* bare amorphous HfO2, reaction Hf(MeCp)2Me(OMe) → Hf(MeCp)2(OMe)* + Me* (Hf(MeCp)2Me(OMe) = methoxo(methyl)bis(methylcyclopentadienyl)hafnium), 1.19 nm² cell, gas at 10 Pa: transition-state theory on rev-vdW-DF2//r2SCAN+rVV10 (remark: this method missed its lab check on sticking probabilities; crowded by its periodic images; no saddle was found; one patch of a glass that a learned potential made; the adsorbed molecule has a nearly broken bond) log10 of the forward turnover frequency in s⁻¹ at 250 °C, neglecting the reverse reaction 4.1
* 0.50 ML O/Mo(110) in the (2×1) phase (3-fold hollow sites), reaction MoCl5 → MoCl4* + Cl* at a full inhibitor layer of aniline (bound by aniline → C6H6N* + ½ H2; 3.9 per nm²), less one molecule per cell,, 1.82 nm² cell, gas at 10 Pa: transition-state theory on rev-vdW-DF2//r2SCAN+rVV10 (remark: not checked against measurements; the adsorbed precursor is ionized, so this holds only at about one per cell; with estimated vibrations) log10 of the forward turnover frequency in s⁻¹ at 400 °C, neglecting the reverse reaction 4.1
* bare TiN(100), reaction [C4H10N]* + MoO2Cl2 → Cl* + [C4H10N]MoO2Cl* at a full inhibitor layer of butylamine (bound by BuNH2 → C4H10N* + ½ H2; 5.6 per nm²), less one molecule per cell,, 1.78 nm² cell, gas at 10 Pa: transition-state theory on optB88-vdW//r2SCAN+rVV10 (remark: not checked against measurements; from a constrained structure, not a true saddle; no saddle was found; with estimated vibrations) log10 of the forward turnover frequency in s⁻¹ at 400 °C, neglecting the reverse reaction 4.2
* bare Cu(111), reaction Mo(PhEt)2 → Mo(PhEt)* + PhEt* (Mo(PhEt)2 = bis(ethylbenzene)molybdenum), 1.48 nm² cell, gas at 10 Pa: transition-state theory on rev-vdW-DF2//r2SCAN+rVV10 (remark: this method missed its lab check on sticking probabilities; a structure isn't fully relaxed; crowded by its periodic images; the adsorbed molecule is an ion; the path was followed in a higher electronic state; the saddle covers only part of the step) log10 of the forward turnover frequency in s⁻¹ at 250 °C, neglecting the reverse reaction -3.1